Simulation summary

compound	space group	case	method	lattice constant a [Å]	lattice constant c [Å]	density [g/cm³]	mean distance to the nearest neighbour [Å]	shortest distance from Pb to its first shell of neighbours [Å]	longest distance from Pb to its first shell of neighbours [Å]
MgPbSnTe3	P3m1	+3% uniaxial strain along [0001]	hybrid DFT (HSE06)	4.397	11.22	6.477	3.104	3.219	3.300